Computed values

1. AlCo$_{2}$GeSi in P3m1: r2SCAN meta-GGA crystallographic density D$_{x}$ 6.48 g/cm3, cohesion energy 4.62 eV per atom, electronic DOS g(E$_{F}$) 0.30 per eV per atom
2. ordered Hg$_{0.4}$Cd$_{0.6}$O in Cmcm: r2SCAN meta-GGA crystallographic density D$_{x}$ 9.35 g/cm3, energy above the convex hull of competing phases 28 meV/atom, cohesion energy 2.74 eV per atom
3. NiPaP in P6$_{3}$/mmc: r2SCAN meta-GGA crystallographic density D$_{x}$ 10.61 g/cm3, energy above the convex hull of competing phases 9 meV/atom, cohesion energy 5.97 eV per atom, electronic DOS g(E$_{F}$) 0.35 per eV per atom
4. SrMo2O4 in P2/c: r2SCAN+U crystallographic density D$_{x}$ 5.66 g/cm3, energy above the convex hull of competing phases 40 meV/atom
5. CrMnRb$_{2}$O$_{4}$ in Pc: r2SCAN meta-GGA crystallographic density D$_{x}$ 4.09 g/cm3, energy above the convex hull of competing phases 44 meV/atom, cohesion energy 4.43 eV per atom
6. CePdIn in P-62m: DFT (PBE) crystallographic density D$_{x}$ 8.60 g/cm3, energy above the convex hull of competing phases -53 meV/atom, cohesion energy 4.19 eV per atom, electronic DOS g(E$_{F}$) 1.90 per eV per atom; vs measured: density 8.605 g/cm³ (Fe2P type)
7. TcMo$_{2}$B$_{2}$ in P4/mbm: r2SCAN meta-GGA crystallographic density D$_{x}$ 9.32 g/cm3, cohesion energy 6.37 eV per atom, electronic DOS g(E$_{F}$) 0.67 per eV per atom
8. InCsCl$_{3}$ in Fm-3m: r2SCAN+rVV10 crystallographic density D$_{x}$ 3.63 g/cm3, energy above the convex hull of competing phases 30 meV/atom, cohesion energy 3.25 eV per atom